| compound | space group | theory | HSE06+SOC band gap [eV] | signed inversion gap at the HSE06 level (positive if normal, negative if inverted) [eV] |
|---|---|---|---|---|
| BiInTe3 | P2_1/m | HSE06 with spin-orbit coupling | 0.23 | 0.70 |